Calculated properties

1. Tl2SeS (Fmmm), (110) surface: r2SCAN+rVV10 surface energy 0.34 J/m²
2. monoclinic bismuth oxide Bi2O3 (C2/c), (001)-oriented surface: r2SCAN+rVV10 surface energy 0.38 J/m²
3. orthorhombic Ag3TeSe2 (Imm2), (121)-oriented surface: GGA-PBEsol (remark: perhaps lowered by a distortion) surface energy 0.25 J/m²
4. tetragonal Pt2OS (P-4m2), (211)-oriented surface: r²SCAN (remark: may be polar) surface energy 1.50 J/m²